formula  symmetry  case  method  result  lab value
NiSn2O5  Pm  -  r2SCAN+U+rVV10  magnetic moment 0.00 μB per atom  -
ZrNbSi2 (zirconium niobium silicide)  Amm2, #38  -  DFT-r2SCAN  formation energy -0.77 eV per atom  -
As3BaLa3S  P3m1, #156  -  DFT-r2SCAN  magnetic moment 0.00 μB per atom  -
CaFeO12P3Sn  R3c, #161  -  r2SCAN+U  density 3.50 g/cm³; energy above competing phases -1 meV/atom  -
CoGaNbO6 (cobalt gallium niobium oxide)  P2/c, #13  -  r2SCAN+U  volume 10.6 Å³ per atom  -
RbF (rubidium fluoride)  Pm-3m, #221  -  DFT-r2SCAN  bulk modulus 37 GPa  RbF (Fm-3m): bulk modulus 26.2 GPa
Ag2RhHfO5  C2/m  -  DFT-r2SCAN  formation energy -1.47 eV per atom  -
CaC2 (calcium carbide)  P42/mnm, #136  (100) surface plane  DFT-r2SCAN  work function 2.87 eV  -
SeTeZn2  P-4m2, #115  -  r2SCAN+rVV10  volume 25.2 Å³ per atom  -
Sc3MgH6 (scandium magnesium hydride)  R-3m, #166  (0001) surface plane  DFT-r2SCAN  surface energy 0.54 J/m²  -
FMnO  Pmmn, #59  -  r2SCAN+rVV10  formation energy -2.39 eV per atom  -
K2HgSnTe4 (potassium mercury tin telluride)  I-42m, #121  -  DFT-HSE06  calculated least direct gap 1.36 eV  -
HfNi4As4 (hafnium nickel arsenide)  C2/m, #12  -  PET-MAD, harmonic, on a structure that the potential relaxed and DFT didn't  lowest optical phonon at Γ (negative if imaginary) by a learned potential 94 cm⁻¹; highest phonon at Γ without the LO shift by a learned potential 255 cm⁻¹; lowest phonon among the waves that double the cell (negative if imaginary) by a learned potential 52 cm⁻¹; most imaginary phonon (negative, or 0 if there is none) by a learned potential 0 cm⁻¹; top of the phonon spectrum by a learned potential 277 cm⁻¹; mean phonon frequency by a learned potential 168 cm⁻¹  -
Mn4GaAlC2 (manganese gallium aluminum carbide)  P-6m2, #187  -  DFT-r2SCAN  density 6.26 g/cm³; energy above competing phases 0 meV/atom; cohesive energy 4.51 eV/atom; states at Fermi level 0.36 per eV per atom  -
In2N (indium nitride)  P-3m1, #164  -  DFT-r2SCAN  formation energy 0.19 eV per atom  -
RhB  I41md  -  DFT-r2SCAN  volume 10.2 Å³ per atom  -
Ba3Sc4O9  R-3  -  DFT-HSE06  magnetic moment 0.00 μB per atom  -
FeNi2 intermetallic  Cmmm, #65  (511) surface plane  DFT-r2SCAN  work function 4.64 eV  -
Ba4CuInBi4 intermetallic  P21, #4  -  DFT-r2SCAN  volume 38.8 Å³ per atom  -
CdMn2WO6 (cadmium manganese tungsten oxide)  R3, #146  -  r2SCAN+U+rVV10  calculated band gap 2.16 eV  -
CuSi2N3  Cmc21  -  DFT-r2SCAN  density 4.25 g/cm³; cohesive energy 5.47 eV/atom  -
Ti3Mn2H2  I4/mmm  double counting: fixed, bands: r2scan, kelvin: 600  r2SCAN+DMFT at 600 K with a fixed double counting, paramagnetic  paramagnet's gap by DMFT 0.0 eV; mass enhancement by DMFT 1.26; electronic heat capacity coefficient γ by DMFT, per formula unit 15.6 mJ/(mol K²); paramagnet's largest lasting local moment along one axis by DMFT 0.29 μB; largest instantaneous local moment along one axis by DMFT 1.81 μB  -
Cd2SnAs2  P-3m1  (10-10) surface  r2SCAN+rVV10  surface energy 0.59 J/m²  -
Ta4CoN2 (tantalum cobalt nitride)  Cmcm, #63  -  DFT-r2SCAN  formation energy -0.81 eV per atom  -
La5Cu5O13 (lanthanum copper oxide)  P4/m, #83  -  r2SCAN+U  volume 12.2 Å³ per atom  -
InF3 (indium fluoride)  P6322, #182  no spin  DFT-r2SCAN  calculated least direct gap 5.05 eV  InF3 (R-3c): band gap 8.2 eV
LaNbV2Se5 (lanthanum niobium vanadium selenide)  P4/nbm, #125  -  r2SCAN+rVV10  volume 21.3 Å³ per atom  -
TiVGaC  P-3m1  -  DFT-r2SCAN  density 5.92 g/cm³; energy above competing phases 9 meV/atom; cohesive energy 5.66 eV/atom; states at Fermi level 0.34 per eV per atom  -
K2LiCrH6 (potassium lithium chromium hydride)  P-3m1, #164  -  DFT-r2SCAN  magnetic moment 0.00 μB per atom  -
Mn9RuSn2 intermetallic  P-3m1, #164  -  DFT-r2SCAN  volume 15.8 Å³ per atom  -
Nb2S2Se  C2, #5  -  r2SCAN+rVV10  largest atomic moment 1.10 μB; magnetisation 0.00 T; lead of parallel spins over the best other order -17 meV per magnetic atom  -
Hf2TiO3 (hafnium titanium oxide)  P-62m, #189  -  r2SCAN+rVV10  magnetic moment 0.00 μB per atom  -